ordered NiS0.5Se0.5 (space group #187) was studied in GGA-PBEsol, where its bulk modulus equals 148 GPa.